## FeRuZrSc (F-43m, cubic), Hf_Zr, 1 in 8
r2SCAN results
lattice parameter along the a axis: 6.355 Å
average distance from the dopant site to its 8 nearest neighbors: 2.745 Å
volumetric strain based on volume per atom: -0.206 %

## ilmenite SnCdO3, Ag_Sn, 25% Ag
r2SCAN results
lattice parameter along the a axis: 5.460 Å
unit cell dimension c: 15.01 Å
average distance from the dopant site to its 6 nearest neighbors: 2.110 Å
volumetric strain based on volume per atom: -0.142 %

## Co6Pd (R-3m), Ni substituting for Co (site 1 of 3), 16.7% Ni
r2SCAN results
lattice parameter along the a axis: 2.538 Å
unit cell dimension c: 43.16 Å
average distance from the dopant site to its 12 nearest neighbors: 2.507 Å
volumetric strain based on volume per atom: -0.550 %

## Cu4Pd (C2/m, monoclinic)
r2SCAN results
lattice parameter along the a axis: 8.146 Å
b-axis lattice constant: 3.672 Å
unit cell dimension c: 5.756 Å

## AlRh4Ca2Si3 (P-4m2, tetragonal)
r2SCAN results
lattice parameter along the a axis: 4.113 Å
unit cell dimension c: 9.940 Å

## Cd4MgSeTe4 (Cm, monoclinic), Sb_Te (site 1 of 4), 1 in 12
r2SCAN results
lattice parameter along the a axis: 15.21 Å
b-axis lattice constant: 4.531 Å
unit cell dimension c: 11.17 Å
average distance from the dopant site to its 4 nearest neighbors: 2.774 Å
volumetric strain based on volume per atom: -0.130 %

## HfTi3C3N (R3m), Bi substituting for Hf, 1 in 4
r2SCAN results
lattice parameter along the a axis: 3.134 Å
unit cell dimension c: 30.67 Å
average distance from the dopant site to its 6 nearest neighbors: 2.383 Å
volumetric strain based on volume per atom: 2.651 %

## Al2GaPSb2 (Cm, monoclinic)
HSE06 results
lattice parameter along the a axis: 13.88 Å
b-axis lattice constant: 4.188 Å
unit cell dimension c: 5.914 Å
volumetric mass density: 4.248 g/cm3
mean nearest-neighbour distance: 2.474 Å
conventional unit-cell parameter β: 115.2 degrees

## ReMg7C12 (Cm, monoclinic), far pair
r2SCAN results
lattice parameter along the a axis: 10.46 Å
b-axis lattice constant: 14.52 Å
unit cell dimension c: 8.344 Å
minimum distance between the two rhenium atoms: 3.835 Å

## Zr2La2O7 (Fd-3m, cubic), Mn_Zr, 1 in 8
HSE06 results
lattice parameter along the a axis: 10.71 Å
average distance from the dopant site to its 6 nearest neighbors: 1.942 Å
volumetric strain based on volume per atom: -1.911 %

## ZnIn5As5Sb (Fmm2), middle pair
r2SCAN results
lattice parameter along the a axis: 8.678 Å
b-axis lattice constant: 8.552 Å
unit cell dimension c: 36.69 Å
minimum distance between the two zinc atoms: 5.781 Å

## GaRuMg2 (P6_3/mmc, hexagonal)
r2SCAN results
lattice parameter along the a axis: 4.326 Å
unit cell dimension c: 8.633 Å
volumetric mass density: 5.207 g/cm3
mean nearest-neighbour distance: 2.679 Å
min. internuclear distance: 2.498 Å